Formula & Functional & Remark & Cahill-Pohl minimum thermal conductivity at 300 K [W/(m K)] & Cahill-Pohl minimum thermal conductivity at high temperature [W/(m K)] & Longitudinal speed of sound [km/s] & Transverse speed of sound [km/s] \\
\hline
S67Ge25Se8 glass & r²SCAN+rVV10 & a learned potential made the glass; its conductivities tend to be high & 0.30 & 0.30 & 2.45 & 1.30 \\
ZrO2-HfO2-Sc2O3-Ta2O5 glass (17.3 mol% HfO2, 8.1 mol% Sc2O3 and 7.5 mol% Ta2O5, balance ZrO2) & r²SCAN+rVV10 & a learned potential made the glass & 1.0 & 1.2 & 5.48 & 2.87 \\
Al2O3-La2O3-TiO2 glass (24.6 mol% TiO2 and 21.9 mol% La2O3, balance Al2O3) & r²SCAN+rVV10 & a learned potential made the glass & 1.1 & 1.3 & 6.10 & 3.18 \\
amorphous Ti62Hf30Ta8 oxide & r²SCAN+rVV10 & a learned potential made the glass & 1.0 & 1.2 & 5.28 & 2.77 \\
amorphous Sb11Te59Se30 & r²SCAN+rVV10 & a learned potential made the glass; its conductivities tend to be high & 0.23 & 0.24 & 2.18 & 1.14 \\
HfO2-SiO2-ZrO2-Al2O3 glass (26.3 mol% SiO2, 17.9 mol% ZrO2 and 5.3 mol% Al2O3, balance HfO2) & r²SCAN+rVV10 & a learned potential made the glass & 0.94 & 1.0 & 4.91 & 2.69 \\
Se64Ge21Sn15 glass & r²SCAN+rVV10 & a learned potential made the glass; its conductivities tend to be high & 0.28 & 0.28 & 2.37 & 1.28 \\
amorphous Sn67Zn26W7 oxide & r²SCAN+rVV10 & a learned potential made the glass & 0.92 & 1.0 & 5.05 & 2.57 \\
SnO2-ZnO-Al2O3 glass (37 mol% ZnO and 8.7 mol% Al2O3, balance SnO2) & r²SCAN+rVV10 & a learned potential made the glass & 1.0 & 1.2 & 5.34 & 2.78 \\
Sn0.8In0.2O1.9 glass & r²SCAN+rVV10 & a learned potential made the glass & 0.92 & 1.0 & 5.03 & 2.58 \\
In2O3-HfO2-ZrO2 glass (33.3 mol% In2O3 and 32 mol% ZrO2, balance HfO2) & r²SCAN+rVV10 & a learned potential made the glass & 0.90 & 1.0 & 4.87 & 2.50 \\
Si71H19O10 glass (density 2.207 g/cm³) & r²SCAN+rVV10 & a learned potential made the glass & 1.1 & 1.3 & 7.12 & 4.11 \\
Si0.7Al0.13Zr0.09Y0.08O0.99N0.61 glass & r²SCAN+rVV10 & a learned potential made the glass & 1.3 & 1.6 & 7.29 & 4.00 \\
C0.86B0.08H0.06 glass (density 3.199 g/cm³) & r²SCAN+rVV10 & a learned potential made the glass; the glass is under strong stress & 1.8 & 6.2 & 16.1 & 10.1 \\
Te54Ga26Sb20 glass & r²SCAN+rVV10 & a learned potential made the glass; its conductivities tend to be high & 0.28 & 0.28 & 2.49 & 1.39 \\
SnO2-ZnO-In2O3-Ga2O3 glass (21.3 mol% ZnO, 10.1 mol% In2O3 and 8.3 mol% Ga2O3, balance SnO2) & r²SCAN+rVV10 & a learned potential made the glass & 0.96 & 1.1 & 5.13 & 2.64 \\